| compound | system | method | remark | result |
|---|---|---|---|---|
| pristine TiN(100) | reaction HfCl4 → HfCl3* + Cl* at a full inhibitor layer of 3-hexyne (bound by hexyne → C6H9* + ½ H2; 2.8 per nm²), less one molecule per cell,, 1.78 nm² supercell | r²SCAN+rVV10 | its electronic state is in doubt | Bader charge of the reacting Ti atom at the transition state 1.79 e; Bader charge of the reacting Hf atom at the transition state 2.02 e; Bader charge of the reacting Cl atom at the transition state -0.71 e |
| clean C54-TiSi2(001) surface | reaction BuPO3H2 → C4H10O3P* + H* (by C-H scission; BuPO3H2 = butylphosphonic acid), 1.57 nm² supercell | r²SCAN+rVV10 | other bonds change too; the slab has a lower form | Bader charge of the reacting Ti atom at the transition state 1.38 e; Bader charge of the reacting Si atom at the transition state -0.27 e; Bader charge of the reacting C atom at the transition state -0.32 e; Bader charge of the reacting H atom at the transition state -0.29 e |
| amorphous TiO2 with 4.1 OH per nm² | reaction C6H11O* + H2O → C6H12O + OH* at a full inhibitor layer of 3-hexyne (bound by hexyne + H* → C6H11*; 2.7 per nm²), 1.46 nm² cell | r²SCAN+rVV10 | one patch of a glass that a learned potential made | Bader charge of the reacting Ti atom at the transition state 2.32 e; Bader charge of the reacting H atom at the transition state 0.63 e |